First-principles data

CsGaO<sub>2</sub> (No. 12) | SevenNet-0 (machine-learned potential) | G<sub>H</sub>: 31.33 GPa | E<sub>VRH</sub>: 84.79 GPa | Poisson's ratio (Hill): 0.353 | longitudinal sound speed in the polycrystalline material: 4.681 km s⁻¹ | isotropic aggregate V<sub>S</sub>: 2.229 km s⁻¹ | elastic Debye temperature θ<sub>D</sub>: 299.7 K
Cs<sub>2</sub>TcCl<sub>4</sub>I<sub>2</sub> (No. 139), neutral Cs vacancy (V<sub>Cs</sub>), 36-atom simulation cell | LDA | density of states N(E) averaged over approximately E<sub>F</sub> ± 0.4 eV: 0.885 states/eV per atom